{"formula": "In2GaSe2S", "sg": "P3m1, #156", "case": "+2.4% shear strain between [1-100] and [0001]", "xc": "r2SCAN+D3(BJ)", "mean nearest-neighbor separation [Å]": 2.542, "minimum first-shell distance around Ga [Å]": 2.495, "maximum distance from Ga to its first-shell neighbors [Å]": 2.618}
{"formula": "Sc6Bi2SbTe3", "sg": "C2/m", "case": "-4.5% biaxial strain in the (001) plane, other dimensions held", "xc": "r2SCAN meta-GGA", "mean nearest-neighbor separation [Å]": 2.849, "minimum first-shell distance around Bi [Å]": 2.883, "maximum distance from Bi to its first-shell neighbors [Å]": 2.884}